* Mg3Ni2PdIn3 (P-62m): r2SCAN meta-GGA avg. Bader vol. (Mg) 6.0 Å³, avg. Bader vol. (Ni) 19.1 Å³, avg. Bader vol. (Pd) 27.8 Å³, avg. Bader vol. (In) 23.8 Å³
* KHg(CN)2I (Cmcm): r2SCAN+rVV10 avg. Bader vol. (K) 21.7 Å³, avg. Bader vol. (Hg) 23.6 Å³, avg. Bader vol. (C) 13.2 Å³, avg. Bader vol. (N) 22.7 Å³, avg. Bader vol. (I) 48.8 Å³
* TiRu$_4$Si$_3$ (Pmmm): r2SCAN meta-GGA avg. Bader vol. (Ti) 8.4 Å³, avg. Bader vol. (Ru) 15.8 Å³, avg. Bader vol. (Si) 10.3 Å³
* La$_4$NiFe$_3$O$_{12}$ (P-1): r2SCAN+U avg. Bader vol. (La) 17.4 Å³, avg. Bader vol. (Ni) 8.0 Å³, avg. Bader vol. (Fe) 7.1 Å³, avg. Bader vol. (O) 11.8 Å³
* RhPS (Pca2$_1$): r2SCAN meta-GGA avg. Bader vol. (Rh) 14.6 Å³, avg. Bader vol. (P) 14.0 Å³, avg. Bader vol. (S) 16.9 Å³
* CuCoAlO4 (P4122): r2SCAN+U avg. Bader vol. (Cu) 7.7 Å³, avg. Bader vol. (Co) 10.7 Å³, avg. Bader vol. (Al) 3.2 Å³, avg. Bader vol. (O) 11.7 Å³
* Sr$_3$Ir$_2$Ga$_9$ (Immm): r2SCAN meta-GGA avg. Bader vol. (Sr) 18.5 Å³, avg. Bader vol. (Ir) 25.5 Å³, avg. Bader vol. (Ga) 19.9 Å³
* CuSc$_6$Se$_3$S$_2$ (C2/m): r2SCAN meta-GGA avg. Bader vol. (Cu) 26.7 Å³, avg. Bader vol. (Sc) 11.3 Å³, avg. Bader vol. (Se) 28.8 Å³, avg. Bader vol. (S) 25.5 Å³
* Ca$_2$(O$_2$)F$_2$ (C2/m): r2SCAN meta-GGA avg. Bader vol. (Ca) 11.5 Å³, avg. Bader vol. (O) 12.2 Å³, avg. Bader vol. (F) 14.9 Å³
* Rb$_4$Mg$_3$VF$_{12}$ (Im-3m): r2SCAN+U avg. Bader vol. (Rb) 21.2 Å³, avg. Bader vol. (Mg) 4.6 Å³, avg. Bader vol. (V) 10.1 Å³, avg. Bader vol. (F) 13.8 Å³
* Cs$_3$HgCl$_5$ (I4/mcm): r2SCAN+rVV10 avg. Bader vol. (Cs) 37.4 Å³, avg. Bader vol. (Hg) 24.3 Å³, avg. Bader vol. (Cl) 34.8 Å³
* Ca$_6$Mg$_2$Ir (Fm-3m): r2SCAN meta-GGA avg. Bader vol. (Ca) 21.0 Å³, avg. Bader vol. (Mg) 63.9 Å³, avg. Bader vol. (Ir) 49.0 Å³